GGA-PBEsol gives Cu$_3$Ag$_3$In$_2$ [R$\bar{3}$m, #166] (periodic 1/1 multilayer) a computed E$_{gap}$ of 0.00 eV.
CAM-B3LYP predicts that Zn$_2$Cd$_2$SeTe$_3$ [R3m, #160] (periodic 4/4 multilayer) has a computed E$_{gap}$ of 3.70 eV.
rev-vdW-DF2 predicts that a two-dimensional structure of ZrSeHI (parallel-stacked bilayer, Se on top of Zr) has a computed E$_{gap}$ of 0.34 eV.
WC predicts that simple hexagonal tin has a computed E$_{gap}$ of 0.00 eV. Measurements on Sn (α (gray tin), Fd-3m) find a band gap of 0.0 eV (zero-gap).